{"formula": "Au2CaGa2Sr", "sg": "P-3m1, no. 164", "xc": "r2SCAN meta-GGA", "Au–Ga nearest-neighbor distance [Å]": 2.63, "Ca–Ga nearest-neighbor distance [Å]": 3.13, "Sr–Au nearest-neighbor distance [Å]": 3.41}
{"formula": "Au3RbS2", "sg": "P-3m1, no. 164", "xc": "r²SCAN+rVV10", "Au–S nearest-neighbor distance [Å]": 2.34, "Rb–S nearest-neighbor distance [Å]": 3.63}
{"formula": "AmK4Nb5O15", "sg": "C2/m, no. 12", "xc": "r2SCAN meta-GGA", "Nb–O nearest-neighbor distance [Å]": 1.98, "Am–O nearest-neighbor distance [Å]": 2.76, "K–O nearest-neighbor distance [Å]": 2.81}
{"formula": "Sc2Mn2Si2C", "sg": "I4/mmm", "xc": "r2SCAN meta-GGA", "Mn–C nearest-neighbor distance [Å]": 1.96, "Sc–C nearest-neighbor distance [Å]": 2.28, "Mn–Si nearest-neighbor distance [Å]": 2.61}
{"formula": "Al2Au2LaZn", "sg": "P-3m1, no. 164", "xc": "r2SCAN meta-GGA", "Au–Al nearest-neighbor distance [Å]": 2.55, "Zn–Al nearest-neighbor distance [Å]": 2.84, "La–Au nearest-neighbor distance [Å]": 3.30}
{"formula": "Y2MgMnO6", "sg": "C2/m", "xc": "r²SCAN+U", "Mn–O nearest-neighbor distance [Å]": 1.88, "Mg–O nearest-neighbor distance [Å]": 2.00, "Y–O nearest-neighbor distance [Å]": 2.22}
{"formula": "MoTa6V", "sg": "I4/mmm, no. 139", "xc": "r2SCAN meta-GGA", "Ta–Mo nearest-neighbor distance [Å]": 2.78, "Ta–V nearest-neighbor distance [Å]": 2.78, "shortest Ta–Ta distance [Å]": 2.85}
{"formula": "C13H11Cl2NO2S", "sg": "P-1, no. 2", "xc": "r²SCAN+rVV10", "H–N nearest-neighbor distance [Å]": 1.02, "C–H nearest-neighbor distance [Å]": 1.08, "shortest C–C distance [Å]": 1.38, "O–S nearest-neighbor distance [Å]": 1.43, "C–Cl nearest-neighbor distance [Å]": 1.73}